DFT results

formula & case & method & remark & net GPC (Al, 100 °C) [atoms/nm²] & net GPC (Ru, 100 °C) [atoms/nm²] \\
\hline
thermal ALD of RuAl on Al-terminated RuAl(100) using RuO₄ and then Al(C₂H₅)₃ & doses: 10 Pa for 2 s then 100 Pa for 10 s, with 5 s purges & a mean-field microkinetic model on r2SCAN+rVV10//rev-vdW-DF2 (worse than guessing on published processes) & this model missed its lab check; saturation is unsure, as dense layers rebuild the surface; no growth of RuAl, with solid Al2O3 favoured; that may be false, as this functional puts deposition too far uphill; not yet steady & 0.00 & 0.00 \\